Crystal; Space group; Functional; E_form [eV per atom]; experiment
trigonal MnI₂; P3̄m1; PBE+U; -0.79; formation enthalpy -59.3 kcal/mol (298 K)
cubic TiNiSb; F4̄3m; MS2; -0.53; -